Calculated properties

a collision-limit estimate on CCSD(T)//PBE0-D3(BJ) predicts that the gas-phase reaction TeMeI → TeMe + I (remark: not checked against measurements; spin-orbit coupling is treated only roughly) has a log10 of an upper bound on the high-pressure rate constant in s⁻¹ at 200 °C of -2.4, a log10 of an upper bound on the high-pressure rate constant in s⁻¹ at 300 °C of 0.7 and a log10 of an upper bound on the high-pressure rate constant in s⁻¹ at 400 °C of 2.9.
RPBE-D3//r2SCAN+rVV10 gives SiCl4 on Si(100)-(2×1) with each dimer atom capped by a single Cl (molecularly adsorbed at 0.85 per nm²) (remark: not checked against measurements) an adsorbate binding energy Eb (more negative = stronger binding) of -0.25 eV.